| crystal | system | theory | remark | r_min(C–Si) measured from the solute [Å] | r_min(C–Ir) measured from the solute [Å] | net Bader charge of the C solute [e] | site volume of the C solute from Voronoi tessellation [Å3] |
|---|---|---|---|---|---|---|---|
| C at the coincidence interface of Ir(111) with Si-terminated 3C-SiC(111) | most stable site, one solute atom per 0.77 nm², matched at 4:3 surface cells, rotated by 30°, SiC strained by 1.9% and 1.9% | r2SCAN meta-GGA | an idealized interface, with no sites tried inside the SiC | 1.82 | 1.91 | -1.07 | 10.2 |